PBEsol run on Rh3Nb13 (space group Amm2), neutral rhodium-on-niobium antisite defect (site 1 of 7), 32-atom cell, Nb-rich growth conditions finished: formation energy = 0.56 eV
PET-MAD-S 1.6 (machine-learned potential) run on Ta3Mo (space group Fm-3m), neutral Ta-on-Mo antisite, 32-atom cell, Ta-rich finished: formation energy = -0.11 eV
HSE06 run on Ti6TaAlC4 (space group P-6m2), neutral Ti vacancy (site 1 of 3), 48-atom cell, from the pure elements (remark: doubtful: it includes the strain energy of another functional's geometry) finished: formation energy = 6.24 eV
PBEsol run on Pt3Fe5 (space group Cmmm), neutral iron-on-platinum antisite defect (next to 8 Fe and 4 Pt), 32-atom cell, Pt-rich growth conditions finished: formation energy = 0.86 eV
BEEF-vdW run on CoNi14Cu (space group Amm2), neutral Ni vacancy (site 2 of 7), 48-atom cell, from the pure elements (remark: doubtful: it includes the strain energy of another functional's geometry) finished: formation energy = 1.07 eV
r2SCAN run on CoBa2Ge2O7 (space group P-42_1m), neutral cobalt-on-germanium antisite defect, 24-atom supercell, referenced to the pure elements finished: formation energy = 2.40 eV
SevenNet-l3i5+D3(BJ) (machine-learned potential) run on AlGa5N6 (space group Pmm2), neutral gallium vacancy (site 2 of 3), 48-atom supercell, referenced to the pure elements finished: formation energy = 7.28 eV
r2SCAN run on Ga3NiSr (space group I4mm), neutral gallium vacancy (5-fold site), 25-atom supercell, referenced to the pure elements finished: formation energy = 1.39 eV
SevenNet-l3i5 (machine-learned potential) run on CoRh4Fe (space group Pmmm), neutral rhodium vacancy (next to 4 Co and 8 Rh), 48-atom supercell, referenced to the pure elements finished: formation energy = 0.87 eV
r2SCAN+SOC run on Al3AgSc4 (space group Pmmm), neutral silver-on-aluminum antisite defect (site 1 of 2), 32-atom supercell, referenced to the pure elements (remark: doubtful: it includes the strain energy of another functional's geometry) finished: formation energy = 0.44 eV
HSE06 run on stannite copper cadmium germanium sulfide, neutral copper-on-cadmium antisite defect, 32-atom supercell, referenced to the pure elements (remark: doubtful: it includes the strain energy of another functional's geometry) finished: formation energy = 1.38 eV
PBEsol run on HgCs2F6 (space group Fm-3m), neutral native cesium interstitial, 36-atom supercell, referenced to the pure elements finished: formation energy = -4.59 eV